Task: estimate the r2SCAN result for an O atom (bonded to 1 In, 1 Ga and 2 Zn; 2.91 Å from the defect) at an O vacancy holding one H (charge +1; as H on metal; the missing O was bonded to 1 In, 1 Ga and 2 Zn; nearest metals Zn at 1.8 Å, In at 2.2 Å, Zn at 2.3 Å, Zn at 3.0 Å and Ga at 3.1 Å) in a-InGaZnO4 cooled at a rate of 3 × 10¹² K/s (remark: not checked against measurements; a learned potential made the glass; without the cell's charged background, about 0.2 eV higher per unit of positive charge; with the core hole its sign may differ).
Answer: initial-state O 1s core-level binding energy shift relative to the O average in the defect-free film 0.36 eV and initial-state oxygen 1s core-electron binding energy minus that of the same atom without the defect 0.00 eV